{"compound": "4H-SiC", "space_group": "P63mc", "system": "Ta on Si's site, 4H polytype, quasi-cubic (k) Si site, charge +1", "method": "PBEsol", "remark": "from a small supercell, whose images affect the defect strongly", "distance from Ta to C (the 3 nearest C) [Å]": 2.01, "stretching force constant between Ta and C (the 3 nearest C) [eV/Å²]": 17.5, "distance from Ta to C (the 4th nearest C) [Å]": 2.03, "stretching force constant between Ta and C (the 4th nearest C) [eV/Å²]": 15.9}